With HISS, we obtain for Ni2PtRu [I-4m2, #119] a density of states N(E) averaged over approximately E_F ± 0.2 eV of 0.553 states/eV per atom and a Fermi velocity averaged over the Fermi surface of 4.903 10⁵ m/s. Calculations on a (001)-oriented Al2Ti surface [I41/amd, #141] (6.0 Å thin film) with r²SCAN yield an electron work function of 4.34 eV. With optB88-vdW, we obtain for A15 Mo3Ge a density of states N(E) averaged over approximately E_F ± 0.4 eV of 0.511 states/eV per atom. With HSE, we obtain for Pt2Ca2SiGe [P21, #4] a theoretical band gap E_g of 0.00 eV. Calculations on Pd2Sn3 [P63/mmc] with r²SCAN yield a ΔE_f of -0.41 eV per atom. With GGA-PBEsol, we obtain for IrSrGe2 [C2/c, #15] a density of states N(E) averaged over approximately E_F ± 0.4 eV of 0.475 states/eV per atom. With v2-sregTM, we obtain for a neutral C vacancy (VC) (next to 1 Mo, 3 Ti and 2 W) in Mo2Ti3WC6 [C2/m, #12] (36-atom supercell) a density of states N(E) averaged over approximately E_F ± 0.4 eV of 0.367 states/eV per atom. With r2SCAN+D3(BJ)-ATM, we obtain for a Mo dopant on a Mg site (MoMg) in Cu2MgSiS4 [Pmn21, #31] (1 of 4 replaced) a total magnetic moment per cell of 2 μB and a highest spin moment of any atom of 1.141 μB. Calculations on a (100)-oriented Al3Pt2Sr2 surface [C2/m, #12] (9.7 Å thin film) with r²SCAN yield a density of states N(E) averaged over approximately E_F ± 0.2 eV of 0.499 states/eV per atom. With LDA, we obtain for Al substituting for Ge (site 1 of 3) in Sc2Pt3IrGe4 [C222] (1 in 12) (remark: doubtful: it includes the strain energy of another functional's geometry) a substitution energy of -0.96 eV. With PET-OMAD-S (machine-learned potential), we obtain for Zr4Mg5 [I4/mmm, #139] a compression modulus of 55 GPa. With GGA-PBEsol, we obtain for RhLaGeO [P4/nmm, #129] a ΔE_f of -1.97 eV per atom. With r²SCAN, we obtain for a neutral Zn vacancy (VZn) in InZnPd2 [Fm-3m, #225] (32-atom supercell) a density of states N(E) averaged over approximately E_F ± 0.4 eV of 0.370 states/eV per atom. With SCAN+rVV10, we obtain for a neutral Ir antisite on the Ga site (IrGa) in GaIrFe [P-62m, #189] (27-atom supercell, referenced to the pure elements) (remark: doubtful: it includes the strain energy of another functional's geometry) an E_f of 0.99 eV. Calculations on Ru4SiGe [Pmn21, #31] with BEEF-vdW yield a ΔE_f of -0.24 eV per atom. With GGA-PBEsol, we obtain for Fe4RuTi5 [P4/mmm, #123] a theoretical band gap E_g of 0.00 eV. With r²SCAN, we obtain for Ti2TaBa3O9 [P-3m1, #164] a V/N of 13.1 Å^3/atom. With rev-vdW-DF2, we obtain for an ultrathin sheet of cadmium(II) chloride (CdCl2) [R-3m, #166] (2 layers thick) an electron affinity of 4.51 eV. With r²SCAN, we obtain for a (11-20)-oriented GaNiTa surface [P-6m2, #187] (4.1 Å thin film) an electron work function of 4.54 eV. With GGA-PBEsol, we obtain for a (11-20) film of SrCu3 (about 10 Å thick) (remark: doubtful) a density of states N(E) averaged over approximately E_F ± 0.2 eV of 0.538 states/eV per atom. Calculations on a Na dopant on a Mg site (Na_Mg) (site 2 of 2) in magnesium orthovanadate (Mg3V2O8) [Cmce, #64] (1 of 6 replaced) with r²SCAN yield a total magnetic moment per cell of 1 μB and a highest spin moment of any atom of 0.228 μB. With DD-RSH-CAM, we obtain for a Pt dopant on a Bi site (PtBi) (site 2 of 2) in beta-bismuth orthotantalate (1 of 4 replaced) a theoretical E_LUMO − E_HOMO of 2.614 eV, a total magnetic moment per cell of 1 μB and a highest spin moment of any atom of 0.520 μB. Calculations on a neutral Te-on-Si antisite (site 1 of 2) in La5Si2Te [Fmmm] (32-atom cell) with SCAN+rVV10 yield a density of states N(E) averaged over approximately E_F ± 0.4 eV of 1.074 states/eV per atom. With r²SCAN, we obtain for Zr substituting for Nb in Nb4NiAs [P4/mcc] (1 in 16) a density of states N(E) averaged over approximately E_F ± 0.4 eV of 0.819 states/eV per atom. Calculations on a (111)-oriented ReTl2Cl6 surface [Fm-3m, #225] (16.9 Å thin film) with BLYP (remark: not the ground state) yield a highest spin moment of any atom of 2.101 μB. With LDA, we obtain for the (100) surface of Hf2WIrO8 [Cmm2] (10.2 Å film) a theoretical band gap E_g of 0.00 eV. With HSE, we obtain for the (110) surface of CaPtP [Pmc21] (7.7 Å film) an electron affinity of 3.24 eV. Calculations on a vanadium dopant on a Si site in disilicon dinitride oxide (Si2N2O) [Cmc21, #36] (1 of 16 replaced) with DD-RSH-CAM yield a theoretical E_LUMO − E_HOMO of 5.941 eV, a total magnetic moment per cell of 1 μB and a highest spin moment of any atom of 1.021 μB. With GGA-PBEsol, we obtain for Ta2NiSe6 [C2/m, #12] a density of states N(E) averaged over approximately E_F ± 0.2 eV of 0.215 states/eV per atom. With vdW-DF2, we obtain for a neutral Ru antisite on the Ge site (RuGe) in RuNiLaGe2 [I-4m2, #119] (25-atom supercell, referenced to the pure elements) (remark: doubtful: it includes the strain energy of another functional's geometry) an E_f of 0.88 eV. With optB86b-vdW, we obtain for the (110) surface of ZnTe [F-43m] (8.6 Å film) (remark: doubtful: it includes the strain energy of another functional's geometry) a γ_surf of 0.41 J/m^2. When the (110) surface of ZnTe (F-43m) is measured, the surface energy is 0.56 J/m² ((110) face, fracture energy, fracture experiments). Calculations on a Na dopant on a Ca site (NaCa) (9-fold site) in MgCa2AsSb [Cmc21, #36] (1 of 12 replaced) with r²SCAN yield a cell parameter a of 4.318 Å, a unit cell dimension b of 16.69 Å, a lattice parameter c of 7.773 Å, an avg. dopant–NN distance (9 neighbors) of 3.313 Å and an atomic volume change ΔΩ/Ω_0 of 0.186 %.